First-principles data

Within r2SCAN ΔSCF on r2SCAN+rVV10 geometries, an O atom (bonded to N, and to Hf of the surface) of intact adsorbed N2O on HfO2(001) (monoclinic, fluorinated, bridging F: 7.6 nm⁻²) (coverage 0.95 per nm²) (remark: its lab check passed, but had no case like this; one of several forms of this termination; the surface is metastable, as it has a lower form) is found to have an EB(O 1s) (adsorbate-free surface E_vac = 0, calibrated to one experimental line) of 541.57 eV, an oxygen 1s core-electron binding energy shift (ΔCEBE) from the same level in the substrate of 5.13 eV, an initial-state contribution to the O 1s core-level shift relative to the substrate peak of 3.23 eV and a final-state (screening) contribution to the O 1s binding energy shift from the substrate line of 1.90 eV.

Within HSE06 ΔSCF on r2SCAN+rVV10 geometries, an O atom (in a molecule with no bond to the surface; bonded to H and P; donating an H bond to O; one of 2 alike) of intact adsorbed BuPO3H2 on α-cristobalite SiO2(101) surface with 2.4 OSi(CH3)3 and 2.4 OH groups per nm² (coverage 0.61 per nm²) (remark: its lab check passed, but had no case like this; one of several forms of this termination) is found to have an EB(O 1s) (adsorbate-free surface E_vac = 0, calibrated to one experimental line) of 537.79 eV and an oxygen 1s core-electron binding energy shift (ΔCEBE) from the same level in the substrate of 0.56 eV.

Within r2SCAN ΔSCF on r2SCAN+rVV10 geometries, an O atom (bonded to H and C, and to Ti of the surface; donating an H bond to O) of intact adsorbed iPrOH on bare anatase TiO2(101) (coverage 0.86 per nm²) is found to have an EB(O 1s) (adsorbate-free surface E_vac = 0, calibrated to one experimental line) of 538.65 eV, an oxygen 1s core-electron binding energy shift (ΔCEBE) from the same level in the substrate of 3.07 eV, an initial-state contribution to the O 1s core-level shift relative to the substrate peak of 1.16 eV and a final-state (screening) contribution to the O 1s binding energy shift from the substrate line of 1.91 eV.

A surface O atom (bonded to Cu, and to C and Al of the adsorbate; 0.7 Å above the adsorbate-free surface's top heavy atom) beside reacted AlMe3 (split into CH3Al (on O), CH3 (on O) and CH3CuO (with CuO from the slab, with no bond to the surface)) on clean Cu2O(111) slab (coverage 0.81 per nm²) was studied in HSE06 ΔSCF on r2SCAN+rVV10 geometries (remark: its lab check passed, but had no case like this; another termination may be more stable; the surface is metastable, as it has a lower form; includes a rearrangement of the slab; other products may be lower), where its EB(O 1s) (adsorbate-free surface E_vac = 0, calibrated to one experimental line) equals 536.85 eV and its oxygen 1s core-electron binding energy shift (ΔCEBE) from the same level in the substrate equals 1.18 eV.

A surface O atom (bonded to H and In, and to Zn of the adsorbate; 0.8 Å above the adsorbate-free surface's top heavy atom) beside the adsorbed product of the step O-ZnEt* + H2O → O-Zn(OH)* + C2H6 (earlier: ZnEt2 binds at O-H and loses Et as C2H6) on hydroxylated bixbyite In2O3(111), with 3.4 bridging OH per nm² (coverage 0.56 per nm²) was studied in r2SCAN ΔSCF on r2SCAN+rVV10 geometries (remark: its lab check passed, but had no case like this; the product may have lower forms), where its EB(O 1s) (adsorbate-free surface E_vac = 0, calibrated to one experimental line) equals 536.21 eV, its oxygen 1s core-electron binding energy shift (ΔCEBE) from the same level in the substrate equals 2.34 eV, its initial-state contribution to the O 1s core-level shift relative to the substrate peak equals 0.96 eV and its final-state (screening) contribution to the O 1s binding energy shift from the substrate line equals 1.38 eV.

Within HSE06 ΔSCF on r2SCAN+rVV10 geometries, a surface O atom (bonded to 2 Zr, and to Al of the adsorbate; 0.7 Å below the adsorbate-free surface's top heavy atom) beside the adsorbed product of the step O-H* + AlMe2(OiPr) → O-AlMe(OiPr)* + CH4 on surface-hydroxylated m-ZrO2(001) (7.5 OH_br/nm²) (coverage 0.93 per nm²) (remark: its lab check passed, but had no case like this; the product may have lower forms) is found to have an EB(O 1s) (adsorbate-free surface E_vac = 0, calibrated to one experimental line) of 534.92 eV and an oxygen 1s core-electron binding energy shift (ΔCEBE) from the same level in the substrate of -0.13 eV.

A surface O atom (bonded to 3 Al, and to Ga of the adsorbate; 0.1 Å below the adsorbate-free surface's top heavy atom; one of 3 alike) beside intact adsorbed GaCl3 on clean α-Al2O3(0001) (coverage 0.73 per nm²) was studied in PBEsol ΔSCF on r2SCAN+rVV10 geometries (remark: its lab check passed, but had no case like this), where its EB(O 1s) (adsorbate-free surface E_vac = 0, calibrated to one experimental line) equals 536.44 eV and its oxygen 1s core-electron binding energy shift (ΔCEBE) from the same level in the substrate equals 0.98 eV.

Within HSE06 ΔSCF on r2SCAN+rVV10 geometries, a surface O atom (bonded to 3 Mg, and to W of the adsorbate; 0.4 Å above the adsorbate-free surface's top heavy atom) beside intact adsorbed WF6 on MgO with a hydroxylated (111) face carrying bridging OH at an areal density of 13.1 nm⁻² (coverage 1.09 per nm²) (remark: its lab check passed, but had no case like this; at best metastable, as a reacted form is lower; a bond of the surface opens) is found to have an EB(O 1s) (adsorbate-free surface E_vac = 0, calibrated to one experimental line) of 533.75 eV and an oxygen 1s core-electron binding energy shift (ΔCEBE) from the same level in the substrate of 1.66 eV.

An O atom (bonded to C, and to Ti of the surface) of intact adsorbed COS on bare C54-TiSi2(001) (coverage 0.64 per nm²) was studied in PBEsol ΔSCF on r2SCAN+rVV10 geometries (remark: its lab check passed, but had no case like this; the thin slab distorts; the surface is metastable, as it has a lower form; partly dissociated, with a bond stretched by over 18%), where its BE(O 1s) relative to the Fermi edge with single-line experimental calibration equals 531.01 eV.

Within PBEsol ΔSCF on r2SCAN+rVV10 geometries, a surface O atom (bonded to 2 Ga, and to C of the adsorbate; 0.9 Å above the adsorbate-free surface's top heavy atom) beside intact adsorbed acetic acid on beta-Ga2O3 (010) (clean surface) (coverage 0.73 per nm²) (remark: its lab check passed, but had no case like this; the surface is metastable, as it has a lower form; at best metastable, as a reacted form is lower; a bond of the surface opens) is found to have an EB(O 1s) (adsorbate-free surface E_vac = 0, calibrated to one experimental line) of 537.68 eV and an oxygen 1s core-electron binding energy shift (ΔCEBE) from the same level in the substrate of 1.26 eV.

A surface O atom (bonded to 4 Zn; 1.6 Å below the adsorbate-free surface's top heavy atom) beside intact adsorbed aniline on wurtzite ZnO(10-10) face after fluorination to 11.9 F atoms per nm² (coverage 0.75 per nm²) was studied in r2SCAN ΔSCF on r2SCAN+rVV10 geometries (remark: its lab check passed, but had no case like this; the surface is metastable, as it has a lower form; a bond of the surface opens), where its EB(O 1s) (adsorbate-free surface E_vac = 0, calibrated to one experimental line) equals 537.28 eV, its oxygen 1s core-electron binding energy shift (ΔCEBE) from the same level in the substrate equals 0.11 eV, its initial-state contribution to the O 1s core-level shift relative to the substrate peak equals -0.13 eV and its final-state (screening) contribution to the O 1s binding energy shift from the substrate line equals 0.24 eV.

An O atom (bonded to Mo, and to La of the surface; one of 2 alike) of intact adsorbed MoO2Cl2 on bare hexagonal La2O3(0001) (coverage 0.83 per nm²) was studied in HSE06 ΔSCF on r2SCAN+rVV10 geometries (remark: its lab check passed, but had no case like this; a little less sure, as it converged slowly), where its EB(O 1s) (adsorbate-free surface E_vac = 0, calibrated to one experimental line) equals 535.52 eV.

An O atom (bonded to C and Ti, and to Ir of the surface; one of 3 alike) of intact adsorbed Ti(OiPr)4 on Ir(111) (clean surface) (coverage 0.63 per nm²) was studied in PBEsol ΔSCF on r2SCAN+rVV10 geometries (remark: its lab check passed, but had no case like this), where its BE(O 1s) relative to the Fermi edge with single-line experimental calibration equals 531.50 eV.